Crystal; Symmetry; Case; Functional; Adsorption energy of H by RPBE [eV]; Adsorption energy of CO by RPBE [eV]; Adsorption energy of H less that of CO by RPBE [eV]
PdSe; P42/m; slab: large; RPBE; 0.02; -0.70; 0.72